SrLaPt4 in F-43m | r2SCAN | nearest-neighbour Pt–Pt distance: 2.76 angstrom | shortest La–Pt bond length: 3.24 angstrom | shortest Sr–Pt bond length: 3.24 angstrom
potassium silver rhodium fluoride KAg₂RhF₆ in #148 | r2SCAN | shortest Rh–F bond length: 1.99 angstrom | shortest Ag–F bond length: 2.34 angstrom | shortest K–F bond length: 2.58 angstrom
C₁₂H₁₂CuN₈ in #2 | r2SCAN+rVV10 | shortest C–H bond length: 1.08 angstrom | nearest-neighbour N–N distance: 1.16 angstrom | shortest C–N bond length: 1.33 angstrom | nearest-neighbour C–C distance: 1.38 angstrom | shortest Cu–N bond length: 1.97 angstrom
TaIrZn intermetallic in #189 | r2SCAN | shortest Ir–Zn bond length: 2.60 angstrom | shortest Ta–Ir bond length: 2.71 angstrom
Ca2Sc3Sn4 in P21/c | r2SCAN | shortest Sc–Sn bond length: 2.94 angstrom | shortest Ca–Sn bond length: 3.18 angstrom
zinc nickel selenide ZnNi₂Se₃ in #164 | r2SCAN | shortest Ni–Se bond length: 2.31 angstrom | shortest Zn–Ni bond length: 2.64 angstrom
Ba₂IrZn₂ intermetallic in #12 | r2SCAN | shortest Ir–Zn bond length: 2.46 angstrom | shortest Ba–Ir bond length: 3.21 angstrom
rubidium manganese gold chloride RbMnAuCl₆ in #5 | r2SCAN+U+rVV10 | shortest Au–Cl bond length: 2.30 angstrom | shortest Mn–Cl bond length: 2.37 angstrom | shortest Rb–Cl bond length: 3.22 angstrom